Computed values

| Formula | Space group | Theory | Formation energy [eV/atom] |
|---|---|---|---|
| As1 Cl1 In1 Sc1 | No. 160 | optB88-vdW | -1.04 |